DFT results

formula, symmetry, system, theory, result
ordered ZnTe0.8Se0.2, P3m1, substitutional Si impurity at the Te site, "the study of a defect (r2SCAN+rVV10, against HSE06's band edges)", "defect's formation energy in mid-gap, under the growth that favours it 2.00 eV"
ordered Mg0.5Zn0.5Se, P-4m2, substitutional As impurity at the Se site, "the study of a defect (r2SCAN+rVV10, against HSE06's band edges)", "defect's formation energy in mid-gap, under the growth that favours it 1.08 eV"
β-Si3N4, -, Zn interstitial defect, "the study of a defect (r2SCAN, against HSE06's band edges)", "defect's formation energy in mid-gap, under the growth that favours it 4.07 eV; interstitial's formation energy in mid-gap, from its element 4.07 eV"
In7AlSb8, F-43m, Fe on Al's site, "the study of a defect (r2SCAN+rVV10, against HSE06's band edges)", "defect's formation energy in mid-gap, under the growth that favours it 1.31 eV; defect's formation energy in mid-gap on its cheapest site, under the growth that favours it 1.31 eV"
CdI2-type SiS2, P-3m1, interstitial Mg, "the study of a defect (r2SCAN+rVV10, against HSE06's band edges)", "defect's formation energy in mid-gap, under the growth that favours it 0.15 eV; interstitial's formation energy in mid-gap, from its element -2.58 eV"
orthorhombic SnWO4, -, Ni interstitial defect, "the study of a defect (r2SCAN, against HSE06's band edges)", "defect's formation energy in mid-gap, under the growth that favours it 0.99 eV; interstitial's formation energy in mid-gap, from its element 0.57 eV"
PbSnTe2, R-3m, Li interstitial defect, "the study of a defect (r2SCAN+rVV10, against HSE06's band edges)", "defect's formation energy in mid-gap, under the growth that favours it 0.78 eV; interstitial's formation energy in mid-gap, from its element -0.71 eV"
Be2Si2AsP3, C2, B on P's site, "the study of a defect (r2SCAN, against HSE06's band edges)", "defect's formation energy in mid-gap, under the growth that favours it 2.45 eV; defect's formation energy in mid-gap on its cheapest site, under the growth that favours it 2.45 eV"
ordered Hf0.25Ti0.75O2, P2/c, substitutional Ru impurity at the Ti site, "the study of a defect (r2SCAN, against HSE06's band edges)", "defect's formation energy in mid-gap, under the growth that favours it 0.60 eV; defect's formation energy in mid-gap on its cheapest site, under the growth that favours it 0.55 eV"
ordered CuInSe0.5S1.5, C2, substitutional Te impurity at the Se site, "the study of a defect (r2SCAN, against HSE06's band edges)", "defect's formation energy in mid-gap, under the growth that favours it 0.27 eV; defect's formation energy in mid-gap on its cheapest site, under the growth that favours it 0.27 eV"
gamma-Y2Si2O7, P21/c, H interstitial defect, "the study of a defect (r2SCAN, against HSE06's band edges)", "defect's formation energy in mid-gap, under the growth that favours it 1.29 eV"
GeSiS4, I-4, Al on Si's site, "the study of a defect (r2SCAN, against HSE06's band edges, with one trapped carrier's self-interaction removed)", "defect's formation energy in mid-gap, under the growth that favours it 0.32 eV"
Zr3Pt3Sb4, I-43d, substitutional Ga impurity at the Sb site, "the study of a defect (r2SCAN, against HSE06's band edges)", "defect's formation energy in mid-gap, under the growth that favours it 0.75 eV"
MgBeSn2As4, I-4, interstitial Cl, "the study of a defect (r2SCAN+rVV10, against HSE06's band edges)", "defect's formation energy in mid-gap, under the growth that favours it 3.28 eV; interstitial's formation energy in mid-gap, from its element 0.63 eV"
Mg2ZrO4, C2/m, Ni interstitial defect, "the study of a defect (r2SCAN, against HSE06's band edges)", "defect's formation energy in mid-gap, under the growth that favours it 1.03 eV; interstitial's formation energy in mid-gap, from its element 1.03 eV"
CaSb4Te7, P-3m1, substitutional Sn impurity at the Sb site, "the study of a defect (r2SCAN+rVV10, against HSE06's band edges)", "defect's formation energy in mid-gap, under the growth that favours it -0.10 eV"
Sr5Ga6O14, P21/c, substitutional Zr impurity at the Sr site, "the study of a defect (r2SCAN, against HSE06's band edges)", "defect's formation energy in mid-gap, under the growth that favours it 0.69 eV"
YAl7N8, Cm, C on N's site, "the study of a defect (r2SCAN, against HSE06's band edges)", "defect's formation energy in mid-gap, under the growth that favours it 1.59 eV"
ordered Mg0.75Zn0.25Te, P-43m, substitutional Na impurity at the Mg site, "the study of a defect (r2SCAN+rVV10, against HSE06's band edges, with one trapped carrier's self-interaction removed)", "defect's formation energy in mid-gap, under the growth that favours it 0.50 eV"
Al2SnO5, Cmcm, substitutional Hg impurity at the Sn site, "the study of a defect (r2SCAN, against HSE06's band edges, with one trapped carrier's self-interaction removed)", "defect's formation energy in mid-gap, under the growth that favours it 2.81 eV"
2H-ZnS, -, H interstitial defect, "the study of a defect (r2SCAN, against HSE06's band edges)", "defect's formation energy in mid-gap, under the growth that favours it 2.10 eV"
Bi2(SeO3)3, P21/c, substitutional Sn impurity at the Bi site, "the study of a defect (r2SCAN, against HSE06's band edges)", "defect's formation energy in mid-gap, under the growth that favours it 1.65 eV"